Computed values

Cu2O(100) model of Cu native oxide with 5.6 bridging OH nm⁻² compared with amorphous SiO2 with 4.1 OH nm⁻², initial uptake of MoCl5 after the inhibitor butylphosphonic acid (100 Pa; a layer with a one-molecule gap in each cell wherever it stays), 10 Pa precursor partial pressure
functional: transition-state theory on optB88-vdW//r2SCAN+rVV10 (no better than guessing on published processes)
remark: r2SCAN+rVV10 missed its lab check on sticking probabilities; first steps on ideal surfaces, not a film's selectivity; one patch of a glass that a learned potential made; the slab has a lower form; this approach missed its lab check on selectivity; uptake on oxidised Cu is rough
decades of uptake selectivity, oxidised Cu over SiO2, at 250 °C: -9.0
decades of uptake selectivity, oxidised Cu over SiO2, at 400 °C: -7.2
decades of uptake selectivity, oxidised Cu over SiO2, at 550 °C: -6.2